Calculated properties

compound	symmetry	case	functional	result
TaRuCo	P63/mmc	neutral Ta vacancy, 36-atom cell, from the pure elements	r2SCAN	formation energy 2.41 eV
MgScPd4Ga2	P4/mmm	Cu replacing Pd, 1 in 16	r²SCAN+rVV10	density of states within about 0.4 eV of the Fermi level 0.420 states/eV per atom
Zr3In2Al	P4/mmm	Sn replacing Al, 1 in 4	PET-OMat-S (machine-learned potential)	substitution energy 0.05 eV
ordered In0.5Ga0.5P0.375As0.625	Pm	-	HSE06	calculated widest gap near the Fermi level 1.027 eV; calculated gap between filled and empty levels 1.027 eV